DFT results

- isolated neutral F–Ge atom pair, lowest-lying state found, measured from the free-atom dissociation limit: scalar-relativistic MP2 (remark: not checked against measurements) pair potential V(r) at r = 1 Å 36.03 eV, pair potential V(r) at r = 1.1 Å 17.78 eV, pair potential V(r) at r = 1.2 Å 7.145 eV, pair potential V(r) at r = 1.3 Å 1.044 eV, pair potential V(r) at r = 1.4 Å -2.374 eV, pair potential V(r) at r = 1.5 Å -4.204 eV
- isolated neutral Na–Se atom pair, lowest-lying state found, measured from the free-atom dissociation limit: scalar-relativistic LDA (remark: not checked against measurements) pair potential V(r) at r = 0.5 Å 757.3 eV, pair potential V(r) at r = 0.6 Å 443.3 eV, pair potential V(r) at r = 0.7 Å 261.0 eV, pair potential V(r) at r = 0.8 Å 153.9 eV, pair potential V(r) at r = 0.9 Å 93.24 eV, pair potential V(r) at r = 1 Å 58.47 eV